When ordered Ge2.5Si0.5N4 [No. 82] is calculated with mBJ, the calculated widest gap in the density of states around EF is 3.365 eV and the calculated electronic gap between occupied and empty levels is 3.365 eV.

We ran GGA-PBEsol on the In3AlGa2P3As3(10-10) surface [No. 157] (12.3 Å film) (remark: doubtful: it includes the strain energy of another functional's geometry) and found that its γ_surf is 0.46 J m-2.